Crystal, Space group, System, Theory, Remark, Result
Al5PAs3Sb, C222, "C2 chemical order, 40% hetero-pairs", PBEsol, doubtful: a label or description may not fit the structure that was computed, energy relative to the Imm2 ordering with 20% unlike pairs 1.505 meV per atom
C7H6N2, P21, at 0.5 gigapascals, LDA, doubtful, hole effective mass (harmonic mean over directions) 6.022 mₑ
Ag3Ga2AlSeS5, P1, -, HSE06, -, computed Eg^dir 2.411 eV
Ti4VIn3, I4/mmm, -, PBEsol+SOC, -, computed bandgap 0.0 eV
Co2NiSn, P4/mmm, -, HSE06, doubtful: it relaxed to a cell whose proportions differ from the given one's by over 8%, average volume per atom 14 A^3/atom
LaCoSn4, Cmcm, -, WC, -, density of electronic states g(E) within roughly 0.4 eV on either side of the Fermi level 0.623 states/eV per atom
C10H9BrN2O, P-1, -, rVV10, -, K0 15 GPa
Hf4NbFe5, P4/mmm, ferromagnetic (110) planes stacked antiferromagnetically, PBEsol, -, density of electronic states g(E) within roughly 0.4 eV on either side of the Fermi level 0.805 states/eV per atom; maximum spin magnetic moment on a single atom 0.228 μB; energy relative to the ferromagnetically initialized state 10.21 meV per Fe atom
Pt5S, C2/m, -, HSE06, -, formation enthalpy 0.0 eV/atom
Na2Li2SeTe, P4mm, -, r²SCAN, -, conduction-band effective mass 0.29 mₑ
Cd4SnSe5, I-4, same cell size and shape as Cd4ZnSe5, SCAN+rVV10, doubtful, hole effective mass (harmonic mean over directions) 4.301 mₑ
Cr2C, Fddd, -3% isotropic strain within the (001) plane, r²SCAN, -, a-axis length 3.970 Å; lattice constant b 7.139 Å; lattice constant c 14.34 Å; ρ 7.585 g/cc; mean distance to the closest neighbouring atom 2.081 Å; shortest C–X distance (X in the first shell) 2.042 Å